1. Li₈Ti₁₂B₃₂I (R3̄m): DFT-r2SCAN modulus of elasticity in shear 64 GPa, E-modulus 156 GPa